We ran r2SCAN+rVV10 on a Ti atom (bonded to 4 Cl, and to O of the surface) of intact adsorbed TiCl4 on pristine (1̄11) facet of m-HfO₂ (coverage 0.76 per nm²) and found that its shortest bond length Ti-Cl is 2.19 Å, its longest bond length Ti-Cl is 2.54 Å, its bond length Ti-O (to the surface) is 1.75 Å and its height above the adsorbate-free surface's top heavy atom is 1.5 Å.
We ran r2SCAN+rVV10 on a Ti atom (in Cl3Ti; bonded to 3 Cl, and to 3 Mo of the surface) of the adsorbed product of the step TiCl4 → TiCl3* + Cl* on adsorbate-free Mo (110) facet (coverage 0.89 per nm²) (remark: the product may have lower forms) and found that its shortest bond length Ti-Cl is 2.32 Å, its longest bond length Ti-Cl is 2.48 Å, its shortest bond length Ti-Mo (to the surface) is 2.57 Å, its longest bond length Ti-Mo (to the surface) is 2.86 Å and its height above the adsorbate-free surface's top heavy atom is 2.1 Å.